First-principles data

When a free-standing (101) film of 16 cation layers cut from polar orthorhombic (Pca21) Hf0.5Zr0.5O2 (polar axis c, Hf and Zr in alternate planes, bare) is calculated with r2SCAN+rVV10 (remark: this method missed its lab check; it may have no barrier to the lower form; only metastable), the change from the bulk in the spacing between cation layers 7 and 8 (counted from the polarization's positive face) is 1.1 %, the change from the bulk in the spacing between cation layers 8 and 9 (counted from the polarization's positive face) is 1.1 %, the change from the bulk in the spacing between cation layers 9 and 10 (counted from the polarization's positive face) is 1.0 %, the change from the bulk in the spacing between cation layers 10 and 11 (counted from the polarization's positive face) is 1.3 %, the change from the bulk in the spacing between cation layers 11 and 12 (counted from the polarization's positive face) is 1.3 % and the change from the bulk in the spacing between cation layers 12 and 13 (counted from the polarization's positive face) is 0.4 %.
When a freestanding HfO2 membrane with (011) faces and 8 cation layers, derived from the polar oIII polymorph (Pca2_1) (in-plane lattice biaxially strained by -1.5%, c is the polar axis, negative face decorated with H⁺ and positive face with OH⁻, each at 1 per 36 Å²) is calculated with r2SCAN+rVV10 (remark: not checked against measurements), the change from the bulk in the spacing between cation layers 7 and 8 (counted from the polarization's positive face) is -8.5 %.
When a free-standing (011) film of 12 cation layers cut from polar orthorhombic (Pca21) ZrO2 (polar axis c, with 1 × (OH⁻ added on the positive face and H⁺ added on the negative face) per 38 Å² cell) is calculated with r2SCAN+rVV10 (remark: not checked against measurements), the change from the bulk in the spacing between cation layers 7 and 8 (counted from the polarization's positive face) is -0.5 %, the change from the bulk in the spacing between cation layers 8 and 9 (counted from the polarization's positive face) is 0.9 %, the change from the bulk in the spacing between cation layers 9 and 10 (counted from the polarization's positive face) is -1.5 %, the change from the bulk in the spacing between cation layers 10 and 11 (counted from the polarization's positive face) is 4.5 % and the change from the bulk in the spacing between cation layers 11 and 12 (counted from the polarization's positive face) is -9.6 %.